First-principles data

PBEsol gives In₂Al₃AsBi₄ [R3m, No. 160] (constrained to the In₂Al₃AsSb₄ lattice) a lowest ω_opt(Γ) (< 0 if imaginary) of 14.18 cm^-1. SevenNet-0 (machine-learned potential) predicts that Zr2WSi6 [C222] (on the lattice of Ta2WSi6) has a lowest ω_opt(Γ) (< 0 if imaginary) of 101.8 cm^-1. PBEsol predicts that In₂SeCl₄ [I4/mmm, No. 139] has a lowest ω_opt(Γ) (< 0 if imaginary) of 19.21 cm^-1, an ε∞ (isotropic average) of 4.918 and a static refractive index n(0) averaged over directions of 2.218. PBEsol predicts that the yttrium silver aluminum silicide Y₃AgAl₃Si₂ [P-62m, No. 189] has a lowest ω_opt(Γ) (< 0 if imaginary) of 104.5 cm^-1, a phonon-limited basal-plane resistivity at room temperature of 46.23 μΩ cm, a phonon-limited electrical resistivity ρc at room temperature of 84.82 μΩ cm, a total EPC strength λ of 0.527 and an electronic MFP λe (T = 300 K) of 4.308 nm. PBEsol gives the sodium lithium tin fluoride NaLiSnF₆ [P312, No. 149] (constrained to the NaLiTiF₆ lattice) a lowest ω_opt(Γ) (< 0 if imaginary) of 94.37 cm^-1, an ε∞ (isotropic average) of 2.196, a static refractive index n(0) averaged over directions of 1.482 and a birefringence Δn (ne − no) of -0.001. optB88-vdW gives the Nb-In compound Nb₅In [P4/mmm, No. 123] a lowest ω_opt(Γ) (< 0 if imaginary) of 82.58 cm^-1. GFN1-xTB (tight binding) gives 3R-niobium disulfide [R3m, No. 160] (+1% biaxial strain parallel to (0001), zero out-of-plane strain) (remark: doubtful: it relaxed to a cell whose proportions differ from the given one's by over 8%) a lowest ω_opt(Γ) (< 0 if imaginary) of 148.8 cm^-1. PBEsol predicts that the Hf-Pt-Pd compound Hf₄PtPd [P4/mmm, No. 123] (uniaxially strained by -1.2% along [001]) has a lowest ω_opt(Γ) (< 0 if imaginary) of 62.27 cm^-1. HSE06 predicts that the titanium tin oxide TiSn₂O₆ [P-31m, No. 162] has a lowest ω_opt(Γ) (< 0 if imaginary) of 86.29 cm^-1. MACE-MPA-0 (machine-learned potential) predicts that the Zn-Cu compound Zn₅Cu₄ [I4/mmm, No. 139] (constrained to the Au₅Cu₄ lattice) has a lowest ω_opt(Γ) (< 0 if imaginary) of 28.42 cm^-1. PET-MAD-S 1.6 (machine-learned potential) gives Pb₂Be₄S₃Se₃ [P3m1, No. 156] (constrained to the Hg₂Be₄S₃Se₃ lattice) a lowest ω_opt(Γ) (< 0 if imaginary) of -55.73 cm^-1. r2SCAN+D3(BJ) predicts that ordered Hf₃Te₀.₅Se₁.₅ [Amm2, No. 38] has a lowest ω_opt(Γ) (< 0 if imaginary) of 68.63 cm^-1.